Simulation summary

- monoclinic hafnium oxide, nitrogen-vacancy pair (N_O–Vac_O), charge -1, on the O site with 4 Hf at 2.14 to 2.25 Å, atom: Hf with 5 O at 2.06 to 2.23 Å and 1 N at 2.14 Å, 2.1 Å from the defect: HSE06 ΔSCF on r²SCAN geometries (remark: such values missed their lab check, which had only other elements; the frozen core may make Hf's shifts 10 to 20% too large) ΔBE(Hf 4f) vs. defect-free bulk -1.18 eV